Simulation summary

When an ordered monolayer of the thiol C6H6S (R-SH → RS* + H*, R = phenyl, H* on a surface anion) on bare tetragonal SrTiO3(001), SrO-ended is calculated with r²SCAN+rVV10 on rev-vdW-DF2 geometries (remark: not checked against measurements; a small difference, which magnifies errors), the differential reaction energy per molecule from 2.20 to 3.30 molecules/nm² (negative = favorable) is -1.0 eV.